Crystal & Symmetry & System & Method & Remark & Top optical phonon [cm-1] \\
\hline
KLi2F3 & I4/mmm, #139 & lattice parameters set to RbLi2F3 values & DFT-PBEsol & without LO-TO splitting & 464 \\
LiCuGa2Se2S2 & C2, #5 & (010) biaxial strain, ε_∥ = +2.4%, ε_⊥ = 0 & PET-OMat-S+D3(BJ) (machine-learned potential) & without LO-TO splitting & 377 \\
MgLa2Zn & P4/mmm & - & DFT-PBEsol & without LO-TO splitting & 194 \\
BaMgAg2V2O8 & P-3, #147 & +2.25% [1-100] uniaxial strain, lateral dimensions fixed & HSE12s & without LO-TO splitting & 934 \\
Ga3VO7 & R3m, #160 & (11-20) biaxial strain, ε_∥ = +2%, ε_⊥ = 0 & DFT (r2SCAN) & without LO-TO splitting & 990 \\
InGa3P2Sb2 & Amm2, #38 & lattice parameters set to InGa3P2As2 values & hybrid DFT (HSE06) & without LO-TO splitting & 378 \\
TaAlCu4 & F-43m, #216 & - & hybrid DFT (HSE06) & without LO-TO splitting & 358 \\
B4PAsSb2 & R3m & +0.5% uniaxial strain along [11-20] & PET-OMAD-S+D3(BJ) (machine-learned potential) & without LO-TO splitting & 774 \\
ScTiRuFe & F-43m, #216 & - & MACE-MPA-0 (machine-learned potential) & without LO-TO splitting & 254 \\
SnGeSe4 & C2, #5 & uniaxially strained by -2% along [100] & hybrid DFT (HSE06) & without LO-TO splitting & 290 \\
SrGaAlTeSe3 & Aem2, #39 & - & DFT-PBEsol & without LO-TO splitting & 380 \\
Ca2AuBi & Fm-3m, #225 & -2.25% (001) biaxial strain & DFT (LDA) & without LO-TO splitting & 195 \\
WMoS4 & P-6m2, #187 & uniaxially strained by -3% along [11-20] & rev-vdW-DF2 & without LO-TO splitting & 464 \\
Al3InSe4 & Pm-3m & +0.8% uniaxial strain along [110] & hybrid DFT (HSE06) & without LO-TO splitting & 186 \\
MoCuZn2 & P4/mmm & - & DFT-PBEsol & without LO-TO splitting & 242 \\
Na2BaSrSb2 & P-4m2, #115 & lattice parameters set to Na2BaSrAs2 values & DFT (r2SCAN) & without LO-TO splitting & 192 \\
Rb2PtSe2 & Immm, #71 & - & DFT (r2SCAN) & without LO-TO splitting & 211 \\
CaFe2O4-type strontium indium oxide & - & uniaxially strained by +2.4% along [001] & DFT (r2SCAN) & without LO-TO splitting & 578 \\
silver(I) carbonate & P2_1/m, #11 & - & hybrid DFT (HSE06) & without LO-TO splitting & 1560 \\
β-zirconium monosilicide & Cmcm, #63 & uniaxially strained by +1.2% along [010] & DFT (r2SCAN) & without LO-TO splitting & 398 \\
Pt5Mg & P4/mmm, #123 & lattice parameters set to Pt5Ag values & hybrid DFT (HSE06) & without LO-TO splitting & 286 \\
Ta3Sb & Pm-3n, #223 & - & DFT (r2SCAN) & without LO-TO splitting & 215 \\
BeHgPb2As4 & I-42m & - & PET-MAD-S 1.6 (machine-learned potential) & without LO-TO splitting & 482 \\
TaTi2InB & P4/mmm, #123 & - & HISS & without LO-TO splitting & 751 \\
HgCd3Te4 & Amm2, #38 & lattice parameters set to HgZn3Te4 values & hybrid DFT (HSE06) & without LO-TO splitting & 191 \\
GaSb3N3As & P3m1, #156 & - & PET-OMAD-S (machine-learned potential) & without LO-TO splitting & 531 \\
Y2NiP & Amm2, #38 & - & DFT-PBEsol & without LO-TO splitting & 288 \\
In4Se5S & Cm, #8 & - & rVV10 & without LO-TO splitting & 262 \\
Pt2SSe & P-4m2, #115 & -3% [110] uniaxial strain, lateral dimensions fixed & DFT (r2SCAN) & without LO-TO splitting & 444 \\
PtSbSe & Pmn2_1, #31 & - & PET-MAD-S 1.6 (machine-learned potential) & without LO-TO splitting & 205 \\
Mg3TaN3 & Cmcm, #63 & (100) biaxial strain, ε_∥ = +2%, ε_⊥ = 0 & DFT (r2SCAN) & without LO-TO splitting & 847 \\
dinickel phosphide & I4/mcm, #140 & at 8 gigapascals & CHGNet 0.3.0 (machine-learned potential) & doubtful: it relaxed to a cell whose proportions differ from the given one's by over 8%; without LO-TO splitting & 359 \\